{"formula": "Cu₃Sc₃GeSi₂", "sg": "P-62m, #189", "xc": "r²SCAN", "mean interband ε2 from 800 to 2500 nm": 24}
{"formula": "AlAgScLa", "sg": "F-43m, #216", "xc": "r²SCAN", "mean interband ε2 from 800 to 2500 nm": 36}
{"formula": "ZnAgPd₆", "sg": "C2/m, #12", "xc": "r²SCAN", "mean interband ε2 from 800 to 2500 nm": 45}
{"formula": "Hf6RuBi2", "sg": "P-62m", "xc": "r²SCAN", "mean interband ε2 from 800 to 2500 nm": 33}
{"formula": "Cu₂Pd₉Mg", "sg": "P4/mmm, #123", "xc": "r²SCAN", "mean interband ε2 from 800 to 2500 nm": 41}
{"formula": "AuAg₈Pd₂", "sg": "C2/m, #12", "xc": "r²SCAN", "mean interband ε2 from 800 to 2500 nm": 14}
{"formula": "ZnPd₆W", "sg": "P4/mmm, #123", "xc": "r²SCAN", "mean interband ε2 from 800 to 2500 nm": 51}
{"formula": "Ti2CuGa2", "sg": "P4/mbm", "xc": "r²SCAN", "mean interband ε2 from 800 to 2500 nm": 32}
{"formula": "Pd₂La₂Si₃", "sg": "Cmcm, #63", "xc": "r²SCAN", "mean interband ε2 from 800 to 2500 nm": 28}
{"formula": "Ag₂Rh₂La₃Si₄", "sg": "Immm, #71", "xc": "r²SCAN", "mean interband ε2 from 800 to 2500 nm": 26}
{"formula": "Ga₄Au₄Rb", "sg": "I4/m, #87", "xc": "r²SCAN", "mean interband ε2 from 800 to 2500 nm": 25}
{"formula": "RhCoLaAs₂", "sg": "P4/nmm, #129", "xc": "r²SCAN", "mean interband ε2 from 800 to 2500 nm": 28}
{"formula": "La5SbSe4", "sg": "I4/mmm", "xc": "r2SCAN+rVV10", "mean interband ε2 from 800 to 2500 nm": 4.8}
{"formula": "W5P4", "sg": "I4/m", "xc": "r²SCAN", "mean interband ε2 from 800 to 2500 nm": 21}
{"formula": "Bi₈Pd₃La₄", "sg": "P-4m2, #115", "xc": "r2SCAN+rVV10", "mean interband ε2 from 800 to 2500 nm": 32}
{"formula": "RuThH₃", "sg": "Cmcm, #63", "xc": "r²SCAN", "mean interband ε2 from 800 to 2500 nm": 5.8}
{"formula": "Ga₃Mo₂Hf₃", "sg": "P6₃/mcm, #193", "xc": "r²SCAN", "mean interband ε2 from 800 to 2500 nm": 32}
{"formula": "Au₉Ag₂Ca", "sg": "R-3m, #166", "xc": "r²SCAN", "mean interband ε2 from 800 to 2500 nm": 24}
{"formula": "Ga₈Cu₃Lu₃", "sg": "Immm, #71", "xc": "r²SCAN", "mean interband ε2 from 800 to 2500 nm": 41}
{"formula": "ScPd6Zn", "sg": "P4/mmm", "xc": "r²SCAN", "mean interband ε2 from 800 to 2500 nm": 32}
{"formula": "BaRuN3", "sg": "Cmcm", "xc": "r²SCAN", "mean interband ε2 from 800 to 2500 nm": 14}
{"formula": "Ti₄InSe₈", "sg": "R-3m, #166", "xc": "r2SCAN+rVV10", "mean interband ε2 from 800 to 2500 nm": 18}
{"formula": "AuTi₂ZrC", "sg": "P4/mmm, #123", "xc": "r²SCAN", "mean interband ε2 from 800 to 2500 nm": 20}
{"formula": "GaCuPd₄", "sg": "Cmmm, #65", "xc": "r²SCAN", "mean interband ε2 from 800 to 2500 nm": 32}